DFT results

SrZnGa2Si (space group Imm2)
functional: r2SCAN
states at the Fermi level: 0.20 per eV per atom

ScSn (space group I41/amd)
functional: r2SCAN
states at the Fermi level: 0.27 per eV per atom

Ca2Ag9Sn (space group R-3m)
functional: r2SCAN
states at the Fermi level: 0.31 per eV per atom

Ba2AuIn4Ge3 (space group P-4m2)
functional: r2SCAN
states at the Fermi level: 0.33 per eV per atom

TiPd6Ag (space group P4/mmm)
functional: r2SCAN
states at the Fermi level: 0.74 per eV per atom

Au5InGa (space group P4/mmm)
functional: r2SCAN
states at the Fermi level: 0.30 per eV per atom

Hf3Zr6N (space group Cmc21)
functional: r2SCAN
states at the Fermi level: 0.67 per eV per atom

Sc3GaO (space group Pm-3m)
functional: r2SCAN
states at the Fermi level: 0.58 per eV per atom

La6CoRu2Au (space group R3)
functional: r2SCAN
states at the Fermi level: 0.55 per eV per atom

Sc4PdAg2Ga (space group R-3m)
functional: r2SCAN
states at the Fermi level: 0.74 per eV per atom

K2Na2NbW3O12 (space group Pmm2)
functional: r2SCAN+U
states at the Fermi level: 0.070 per eV per atom

Y3Pd7P4 (space group C2/m)
functional: r2SCAN
states at the Fermi level: 0.56 per eV per atom